DFT results

Within HSE06 hybrid DFT, $\mathrm{O_{i}}$–$\mathrm{Si_{Al}}$ in alpha-alumina (R$\bar{3}$c, #167) (charge 0, spin 1/2, about C1 symmetry, nucleus: Al with 7 O at 1.87 to 2.15 Å, 1.87 Å from the atom with the most spin) (remark: this charge is never the stable one) is found to have a quadrupole coupling eQVzz/h of ²⁷Al of 2.32 MHz, a field-gradient asymmetry η of 0.30, a net spin on the atom (in its Voronoi cell) of -0.007 electrons, a net s spin on the atom (in its PAW sphere) of -0.003 electrons and a net p spin on the atom (in its PAW sphere) of -0.003 electrons.
Within r2SCAN on HSE06 geometries, $\mathrm{Vac_{N}}$–$\mathrm{B_{Al}}$ in wurtzite aluminum nitride (P6$_{3}$mc, #186) (charge +2, spin 1/2, about Cs symmetry, nucleus: Al with 4 N at 1.88 to 1.91 Å, 3.0 Å from the atom with the most spin, mean of 2 alike) (remark: the sign means little, as η is near 1) is found to have a quadrupole coupling eQVzz/h of ²⁷Al of -2.21 MHz.